With DFT-r2SCAN, we obtain for La2BiO3Br3 (C2/m) a density of 6.39 g/cm³, an energy above competing phases of -9 meV/atom and a cohesive energy of 5.14 eV/atom.

With r2SCAN+rVV10, we obtain for Mn2NiAl (P4/mmm, tetragonal) a density of 6.34 g/cm³, an energy above competing phases of 37 meV/atom, a cohesive energy of 4.20 eV/atom and a states at Fermi level of 0.59 per eV per atom.

Calculations on K2Zn3Si2Se8 (C2) with r2SCAN+rVV10 yield a density of 4.43 g/cm³ and a cohesive energy of 3.39 eV/atom.

With DFT-r2SCAN, we obtain for Fe3Co2RhSi2 (P-4m2) a density of 8.03 g/cm³, an energy above competing phases of 20 meV/atom, a cohesive energy of 5.20 eV/atom and a states at Fermi level of 0.18 per eV per atom.

Calculations on LaLu4N5 (R-3m, rhombohedral) with DFT-r2SCAN yield a density of 10.60 g/cm³, an energy above competing phases of 57 meV/atom and a cohesive energy of 6.42 eV/atom.

With DFT-r2SCAN, we obtain for YCu3Ga4O12 (C2/m) a density of 5.37 g/cm³, an energy above competing phases of 51 meV/atom and a cohesive energy of 4.80 eV/atom.

With DFT-r2SCAN, we obtain for PbF4 (I4/mmm) a density of 6.40 g/cm³ and a cohesive energy of 3.31 eV/atom. As measured, PbF4 (I4/mmm) has a density of 6.7 g/cm³ and a cohesive energy of 3.02 eV per atom (heats of formation).

With DFT-r2SCAN, we obtain for RbCr5Te4Se4 (C2/m, monoclinic) a density of 5.50 g/cm³, an energy above competing phases of 19 meV/atom and a cohesive energy of 3.42 eV/atom.

With DFT-PBE, we obtain for POF3 (R3m, rhombohedral) a density of 1.62 g/cm³ and a cohesive energy of 4.47 eV/atom. When POF3 (phase not stated) is measured, the density is 1.7 g/cm³ (at the melting point).

Calculations on RbScF4 (P21/m, monoclinic) with r2SCAN+rVV10 yield a density of 3.58 g/cm³, an energy above competing phases of 17 meV/atom and a cohesive energy of 5.36 eV/atom.

With DFT-r2SCAN, we obtain for ZrCrSi (Pnma, orthorhombic) a density of 5.77 g/cm³, an energy above competing phases of 21 meV/atom, a cohesive energy of 5.25 eV/atom and a states at Fermi level of 0.58 per eV per atom.

With DFT-PBE, we obtain for LaTiTaO6 (P-31c, trigonal) a density of 6.21 g/cm³, an energy above competing phases of 7 meV/atom and a cohesive energy of 7.22 eV/atom.